formula	symmetry	system	theory	result
theta-TaN	P-6m2	(11-20) surface, 8.8 Å film	DFT (PBEsol)	density of electronic states g(E) within roughly 0.2 eV on either side of the Fermi level 0.506 states/eV per atom
HfTi3	Imm2	(100) surface, 9.0 Å film	DFT (PBEsol)	density of electronic states g(E) within roughly 0.2 eV on either side of the Fermi level 1.121 states/eV per atom
niobium dioxide	P6$_{3}$/mmc	ultrathin sheet, thickness of 3 layers	DFT (PBE)	density of electronic states g(E) within roughly 0.2 eV on either side of the Fermi level 0.681 states/eV per atom
(110)-oriented AgCuIn$_{6}$ surface	C2/m	11.7-Å-thick slab	DFT (PBE)	density of electronic states g(E) within roughly 0.2 eV on either side of the Fermi level 0.425 states/eV per atom
CoPt	-	film, in (11$\bar{2}$0) orientation,, slab thickness ca. 8 Å, Miller indices {110} in the underlying cubic lattice, Ni substitution at the outermost Co positions	r2SCAN meta-GGA	density of electronic states g(E) within roughly 0.2 eV on either side of the Fermi level 0.912 states/eV per atom; spin polarization around the Fermi energy -67.90 %; maximum site-projected spin moment 2.110 μB
Pt	Fm-3m	(001) surface, 6.0 Å film	DFT-LDA	density of electronic states g(E) within roughly 0.2 eV on either side of the Fermi level 1.933 states/eV per atom
(110)-oriented zincblende tantalum carbide surface	-	3.4-Å-thick slab	revPBE	density of electronic states g(E) within roughly 0.2 eV on either side of the Fermi level 1.163 states/eV per atom
(100)-oriented Al$_{9}$NbTa$_{2}$ surface	C2/m	6.8-Å-thick slab	DFT (PBE)	density of electronic states g(E) within roughly 0.2 eV on either side of the Fermi level 0.453 states/eV per atom